First-principles data

crystal  symmetry  case  functional  plasma frequency of the conduction electrons [eV]
rhombohedral strontium copper germanide SrCu2Ge  R-3m  wavelength: 633, thickness: 10  PBEsol, from the optical spectrum  5.06